Ga–N bond breaking in GaCl2(H2O)-NHGa(OH)2(H2O) (GaN model cluster) by H2O2(aq) with its O–O bond retained, plus 3 explicit H2O, etchant conc. 1 M, route beginning with attachment of the incoming group to the metal by LC-ωPBE-D3(BJ)/SMD//B3LYP-D4 (remark: this method missed its lab check; the metal has fewer neighbors than in many solids, so may react far more easily than its film; the metal may hold too few waters; ωB97M-V's barriers on metals are below measured ones; forms with a further bridge, which can be much lower, were left out) → largest free energy barrier at 25 °C measured from the reactants or any preceding minimum 86.4 kJ mol⁻¹, log10 k (Eyring, per bond, k in s⁻¹, 25 °C, 1 M etchant) -2.3
H2O attack on the Si-P bond of Si(OH)3-PH2 (P-doped Si cluster model) in aqueous solution, leading to its cleavage, associative mechanism, in pure water, 3 extra water molecules treated explicitly by DLPNO-CCSD(T)/CBS//B3LYP-D4 plus ωB97M-V/SMD solvation (remark: this method missed its lab check) → largest free energy barrier at 25 °C measured from the reactants or any preceding minimum 94.9 kJ mol⁻¹, log10(k_Eyring/s⁻¹) per bond at 25 °C in pure water -3.8
reaction of H3PO4 with Si(OH)3–OSiH3 (model compound for SiO2) that cleaves the Si–O linkage in aqueous solution, 1 explicit waters beyond the reactants, c(etchant) = 1 mol/L, associative by ωB97M-V/C-PCM//B3LYP-D4 (remark: this method missed its lab check) → largest free energy barrier at 25 °C measured from the reactants or any preceding minimum 75.8 kJ mol⁻¹, log10 k (Eyring, per bond, k in s⁻¹, 25 °C, 1 M etchant) -0.5
aqueous acid etch step on an oxidized Ti nitride surface (cluster TiF3-NH2, Ti-N bond hydrolyzed with H3O⁺), 3 extra explicit H2O, [etchant] = 1 M, hydrolysis pathway by DLPNO-CCSD(T)/CBS//B3LYP-D4 plus ωB97M-V/SMD solvation (remark: this method missed its lab check; the metal has fewer neighbors than in many solids, so may react far more easily than its film; the metal may hold too few waters; ωB97M-V's barriers on metals are below measured ones) → largest free energy barrier at 25 °C measured from the reactants or any preceding minimum 64.0 kJ mol⁻¹, log10 k (Eyring, per bond, k in s⁻¹, 25 °C, 1 M etchant) 1.6
aqueous Ga-O scission with F⁻ as the etching species (GaF2(H2O)-OGa(OH)2(H2O) cluster for Ga2O3), plus 3 explicit H2O, etchant conc. 1 M, route beginning with attachment of the incoming group to the metal by PBE0-D3(BJ)/SMD//B3LYP-D4 (remark: this method missed its lab check; the metal has fewer neighbors than in many solids, so may react far more easily than its film; the metal may hold too few waters; ωB97M-V's barriers on metals are below measured ones; forms with a further bridge, which can be much lower, were left out) → largest free energy barrier at 25 °C measured from the reactants or any preceding minimum 28.0 kJ mol⁻¹, log10 k (Eyring, per bond, k in s⁻¹, 25 °C, 1 M etchant) 7.9
wet-etch step in which HF in water breaks the Ge-O bond of Ge(OH)3-OSiH3 (cluster model of the oxide formed on SiGe), no added explicit waters, c(etchant) = 1 mol dm⁻³, alternative associative mechanism, the lowest path found being another by LC-ωPBE-D3(BJ)/SMD//B3LYP-D4 (remark: this method missed its lab check) → largest free energy barrier at 25 °C measured from the reactants or any preceding minimum 80.8 kJ mol⁻¹
the aqueous cleavage of the Sn-O bond of Sn(OH)3-OSi(OH)3 (a cluster model of a silicate of Sn) by HF2⁻, 3 further explicit waters, etchant at 1 mol/L, an alternative to the lowest path found, a path on which the metal first binds the new group by r²SCAN-D4/SMD//B3LYP-D4 (remark: this method missed its lab check; the metal has fewer neighbors than in many solids, so may react far more easily than its film; the metal may hold too few waters; ωB97M-V's barriers on metals are below measured ones; forms with a further bridge, which can be much lower, were left out) → largest free energy barrier at 25 °C measured from the reactants or any preceding minimum 50.0 kJ mol⁻¹
Si-Si bond of the silicon cluster model SiF3-SiF3 undergoing oxidation by H2O2 in aqueous solution, 3 additional explicit water molecules, 1 M etchant, stepwise oxidation, alternative to the lowest pathway found by r²SCAN-D4/SMD//B3LYP-D4 (remark: this method missed its lab check) → largest free energy barrier at 25 °C measured from the reactants or any preceding minimum 7.4 kJ mol⁻¹
HF2⁻ etching step breaking the Si-H bond of SiH-H on an edge of a ten-atom silicon cage cluster (H-capped, (100)-face-like), aqueous, 3 additional explicit water molecules, 1 M etchant, associative mechanism by r²SCAN-D4/SMD//B3LYP-D4 (remark: this method missed its lab check) → largest free energy barrier at 25 °C measured from the reactants or any preceding minimum 77.7 kJ mol⁻¹, log10 k (Eyring, per bond, k in s⁻¹, 25 °C, 1 M etchant) -0.8
H3O⁺-assisted cleavage of the Ga–N bond by HF in water for the Ga(OH)F(H2O)-NHGa(OH)2(H2O) cluster model of GaN, pathway with the new ligand coordinating to the metal first, 3 additional explicit waters, preformed etchant complex at 1 mol/L by ωB97M-V/C-PCM//B3LYP-D4 (remark: this method missed its lab check; the metal has fewer neighbors than in many solids, so may react far more easily than its film; the metal may hold too few waters; ωB97M-V's barriers on metals are below measured ones; forms with a further bridge, which can be much lower, were left out) → largest free energy barrier at 25 °C measured from the reactants or any preceding minimum 81.1 kJ mol⁻¹, log₁₀(k_TST/s⁻¹) per bond (25 °C, [preassociated etchant] = 1 M) -1.4
aqueous oxidation of the Si-Si bond of SiF3-SiH2BH3⁻ (a cluster model of boron-doped silicon) by peracetic acid, 3 additional explicit water molecules, 1 M etchant, stepwise oxidation by ωB97M-V/SMD//B3LYP-D4 (remark: this method missed its lab check) → largest free energy barrier at 25 °C measured from the reactants or any preceding minimum 71.6 kJ mol⁻¹, log10 k (Eyring, per bond, k in s⁻¹, 25 °C, 1 M etchant) 0.2, decimal logarithm of the second-order Eyring rate coefficient per bond in dm³ mol⁻¹ s⁻¹ at 25 °C and infinite dilution 0.2
aqueous Si-O hydrolysis of low-k OSG (cluster model Si(CH3)2(OH)-OH), associative mechanism, in pure water, 3 extra water molecules treated explicitly by ωB97M-V/SMD//B3LYP-D4 (remark: this method missed its lab check) → largest free energy barrier at 25 °C measured from the reactants or any preceding minimum 136.8 kJ mol⁻¹, log10(k_Eyring/s⁻¹) per bond at 25 °C in pure water -11.2
the aqueous cleavage of the Si-Ge bond of SiH2(GeH3)-GeH3 (a cluster model of SiGe) by OH⁻, no further explicit waters, etchant at 1 mol/L, an alternative to the lowest path found, direct path with no adduct by PBE0-D3(BJ)/SMD//B3LYP-D4 (remark: this method missed its lab check; with so few waters the barrier may be far off; ωB97M-V's barriers for Ge and SiGe are far above those from measured etch rates) → largest free energy barrier at 25 °C measured from the reactants or any preceding minimum 35.0 kJ mol⁻¹
wet-etch step in which aqueous HF2⁻ breaks the Mo-O bond of the MoO3 cluster model MoO2(OH)-OMoO2OH, no further explicit waters, etchant at 1 mol/L, an alternative to the lowest path found, a path on which the metal first binds the new group by r²SCAN-D4/SMD//B3LYP-D4 (remark: this method missed its lab check; the metal has fewer neighbors than in many solids, so may react far more easily than its film; the metal may hold too few waters; with so few waters the barrier may be far off; ωB97M-V's barriers on metals are below measured ones; forms with a further bridge, which can be much lower, were left out) → largest free energy barrier at 25 °C measured from the reactants or any preceding minimum 31.4 kJ mol⁻¹
silicon nitride Si-N hydrolysis (aqueous, H2PO4⁻-assisted, cluster model SiF3-N(SiH3)2), 3 additional explicit water molecules, 1 M etchant, associative mechanism by ωB97M-V/SMD//B3LYP-D4 (remark: this method missed its lab check; another of the molecules may react from a side branch more easily; another path, with a much lower barrier, may be taken instead; ωB97M-V's Si-N barriers are far below those from measured etch rates) → largest free energy barrier at 25 °C measured from the reactants or any preceding minimum 41.6 kJ mol⁻¹, log10 k (Eyring, per bond, k in s⁻¹, 25 °C, 1 M etchant) 5.5
the aqueous cleavage of the Si-O bond of Si(CH3)(OH)2-OSiH3 (a cluster model of a low-k organosilicate) by HF2⁻, 6 further explicit waters, etchant at 1 mol/L, associative path by ωB97M-V/SMD//B3LYP-D4 (remark: this method missed its lab check) → largest free energy barrier at 25 °C measured from the reactants or any preceding minimum 65.4 kJ mol⁻¹, log10 k (Eyring, per bond, k in s⁻¹, 25 °C, 1 M etchant) 1.3, decimal logarithm of the second-order Eyring rate coefficient per bond in dm³ mol⁻¹ s⁻¹ at 25 °C and infinite dilution 1.3
the aqueous cleavage of the Si-Si bond of Si(SiH3)2F-SiH3 (a cluster model of silicon) by acid hydrolysis with H3O⁺, 3 further explicit waters, etchant at 1 mol/L, associative path by LC-ωPBE-D3(BJ)/SMD//B3LYP-D4 (remark: this method missed its lab check; probably too high, as the hydronium must stay beside the bond) → largest free energy barrier at 25 °C measured from the reactants or any preceding minimum 177.4 kJ mol⁻¹, log10 k (Eyring, per bond, k in s⁻¹, 25 °C, 1 M etchant) -18.3
aqueous Si(SiH3)3–Cl + H3O⁺ acid hydrolysis reaction (Si–Cl cleavage, cluster model of Si following a halogen etch), 2 additional explicit water molecules, 1 M etchant, associative mechanism by ωB97M-V/C-PCM//B3LYP-D4 (remark: this method missed its lab check; rough, as its top isn't a saddle; probably too high, as the hydronium must stay beside the bond) → largest free energy barrier at 25 °C measured from the reactants or any preceding minimum 95.2 kJ mol⁻¹, log10 k (Eyring, per bond, k in s⁻¹, 25 °C, 1 M etchant) -3.9
aqueous-phase oxidation of SiF3-Ge(SiH3)3 (a cluster representing SiGe) at the Si-Ge bond by the HO2⁻ ion, 3 additional explicit water molecules, 1 M etchant, stepwise oxidation by ωB97M-V/C-PCM//B3LYP-D4 (remark: this method missed its lab check; ωB97M-V's barriers for Ge and SiGe are far above those from measured etch rates) → largest free energy barrier at 25 °C measured from the reactants or any preceding minimum 35.7 kJ mol⁻¹, log10 k (Eyring, per bond, k in s⁻¹, 25 °C, 1 M etchant) 6.5
aqueous Si-N scission with F⁻ as the etching species (SiF3-NHBH2 cluster for SiBN), 3 additional explicit water molecules, 1 M etchant, associative mechanism by PBE0-D3(BJ)/SMD//B3LYP-D4 (remark: this method missed its lab check; ωB97M-V's Si-N barriers are far below those from measured etch rates) → largest free energy barrier at 25 °C measured from the reactants or any preceding minimum 70.4 kJ mol⁻¹, log10 k (Eyring, per bond, k in s⁻¹, 25 °C, 1 M etchant) 0.5
rupture of the Nb–N bond of NbO(OH)2-NHNbO(OH)2 (a molecular model of the oxidised surface of niobium nitride) by the OH⁻ anion in water, 3 extra explicit H2O, [etchant] = 1 M, hydrolysis pathway by ωB97M-V/SMD//B3LYP-D4 (remark: this method missed its lab check; the metal has fewer neighbors than in many solids, so may react far more easily than its film; the metal may hold too few waters; ωB97M-V's barriers on metals are below measured ones; forms with a further bridge, which can be much lower, were left out) → largest free energy barrier at 25 °C measured from the reactants or any preceding minimum 25.6 kJ mol⁻¹, log10 k (Eyring, per bond, k in s⁻¹, 25 °C, 1 M etchant) 8.3
the aqueous oxidation of the Ge-Ge bond of Ge(OH)F2-GeH3 (a cluster model of germanium) by peracetic acid, 3 further explicit waters, etchant at 1 mol/L, multistep oxidation by LC-ωPBE-D3(BJ)/SMD//B3LYP-D4 (remark: this method missed its lab check; B3LYP-D4 and ωB97M-V disagree, so the saddle may be misplaced; ωB97M-V's barriers for Ge and SiGe are far above those from measured etch rates) → largest free energy barrier at 25 °C measured from the reactants or any preceding minimum 126.6 kJ mol⁻¹, log10 k (Eyring, per bond, k in s⁻¹, 25 °C, 1 M etchant) -9.4
Si–Ge bond cleavage in SiH2(GeH3)-GeH3 (a cluster model of SiGe) by aqueous F⁻ in the presence of NH4⁺, 1 M pre-complexed etchant, +3 explicit H2O, associative route, alternative to the lowest route found by ωB97M-V/C-PCM//B3LYP-D4 (remark: this method missed its lab check; rough, as a constrained structure stands in for a saddle; ωB97M-V's barriers for Ge and SiGe are far above those from measured etch rates) → largest free energy barrier at 25 °C measured from the reactants or any preceding minimum 92.2 kJ mol⁻¹
aqueous-phase H2O2/HCl oxidation of the Si–Si bond in a SiHF2-SiH3 cluster representing silicon, +3 explicit H2O, [etchant] = 1 mol/L, preassociated, alternative to the lowest path, single-step oxidation by PBE0-D3(BJ)/SMD//B3LYP-D4 (remark: this method missed its lab check) → largest free energy barrier at 25 °C measured from the reactants or any preceding minimum 71.6 kJ mol⁻¹
aqueous cleavage of the Si-O bond of Si(OH)3-OAs(OH)2 (a cluster model of arsenic-doped oxide) by F⁻ with NH4⁺, 3 additional explicit water molecules, 1 M preassociated etchant, associative pathway by ωB97M-V/C-PCM//B3LYP-D4 (remark: this method missed its lab check) → largest free energy barrier at 25 °C measured from the reactants or any preceding minimum 40.1 kJ mol⁻¹, log₁₀(k_TST/s⁻¹) per bond (25 °C, [preassociated etchant] = 1 M) 5.8
reaction of HCl with Sn(OH)–OSnOH (model compound for SnO) that cleaves the Sn–O linkage in aqueous solution, pathway with the new ligand coordinating to the metal first, 3 additional explicit waters, preformed etchant complex at 1 mol/L by LC-ωPBE-D3(BJ)/SMD//B3LYP-D4 (remark: this method missed its lab check; rough, as its top isn't a saddle; the metal has fewer neighbors than in many solids, so may react far more easily than its film; the metal may hold too few waters; ωB97M-V's barriers on metals are below measured ones; forms with a further bridge, which can be much lower, were left out) → largest free energy barrier at 25 °C measured from the reactants or any preceding minimum 18.5 kJ mol⁻¹, log₁₀(k_TST/s⁻¹) per bond (25 °C, [preassociated etchant] = 1 M) 9.5
aqueous cleavage of the Si-O bond of Si(OH)3-OAl(OH)3⁻ (a cluster model of a silicate of Al) by HF with H3O⁺, 1 M pre-complexed etchant, +3 explicit H2O, associative route, alternative to the lowest route found by ωB97M-V/C-PCM//B3LYP-D4 (remark: this method missed its lab check; the metal has fewer neighbors than in many solids, so may react far more easily than its film; the metal may hold too few waters; forms with a further bridge, which can be much lower, were left out) → largest free energy barrier at 25 °C measured from the reactants or any preceding minimum 59.1 kJ mol⁻¹
rupture of the Si–N linkage of Si(NHSiH3)F2-NHSiH3, a molecular model of silicon nitride, by HF together with HCl in aqueous medium, 3 additional explicit water molecules, 1 M preassociated etchant, associative pathway by ωB97M-V/C-PCM//B3LYP-D4 (remark: this method missed its lab check; ωB97M-V's Si-N barriers are far below those from measured etch rates) → largest free energy barrier at 25 °C measured from the reactants or any preceding minimum 60.2 kJ mol⁻¹, log₁₀(k_TST/s⁻¹) per bond (25 °C, [preassociated etchant] = 1 M) 2.2
aqueous cleavage of the Zn-O bond of Zn(OH)(H2O)2-OZn(OH)(H2O)2 (a cluster model of an oxide of In, Ga, Zn or Sn, such as IGZO or ITO) by NH2OH (by its O), plus 3 explicit H2O, etchant conc. 1 M, route beginning with attachment of the incoming group to the metal by PBE0-D3(BJ)/SMD//B3LYP-D4 (remark: this method missed its lab check; the metal has fewer neighbors than in many solids, so may react far more easily than its film; the metal may hold too few waters; ωB97M-V's barriers on metals are below measured ones; forms with a further bridge, which can be much lower, were left out) → effective activation Gibbs energy at 25 °C (maximum rise above the lowest preceding minimum, reactants and off-path minima included) 32.2 kJ mol⁻¹, log10 k (Eyring, per bond, k in s⁻¹, 25 °C, 1 M etchant) 7.2
the aqueous cleavage of the Si-N bond of Si(OH)2F-NHSiH3 (a cluster model of silicon nitride) by H2F3⁻, 3 further explicit waters, etchant at 1 mol/L, associative path by PBE0-D3(BJ)/SMD//B3LYP-D4 (remark: this method missed its lab check; ωB97M-V's Si-N barriers are far below those from measured etch rates) → largest free energy barrier at 25 °C measured from the reactants or any preceding minimum 50.3 kJ mol⁻¹, log10 k (Eyring, per bond, k in s⁻¹, 25 °C, 1 M etchant) 4.0
Si(OH)F2-NHSiH3 + 2 HF reaction in water (Si–N cleavage, silicon nitride cluster model), 3 additional explicit water molecules, 1 M preassociated etchant, associative pathway by ωB97M-V/C-PCM//B3LYP-D4 (remark: this method missed its lab check; ωB97M-V's Si-N barriers are far below those from measured etch rates) → largest free energy barrier at 25 °C measured from the reactants or any preceding minimum 49.9 kJ mol⁻¹, log₁₀(k_TST/s⁻¹) per bond (25 °C, [preassociated etchant] = 1 M) 4.1
H2PO4⁻-induced splitting of the B–O bond in the borosilicate glass model BF2-OSi(OH)3 under aqueous conditions, 3 additional explicit water molecules, 1 M etchant, associative mechanism by r²SCAN-D4/SMD//B3LYP-D4 (remark: this method missed its lab check; rough, as its top isn't a saddle) → largest free energy barrier at 25 °C measured from the reactants or any preceding minimum 69.3 kJ mol⁻¹, log10 k (Eyring, per bond, k in s⁻¹, 25 °C, 1 M etchant) 0.6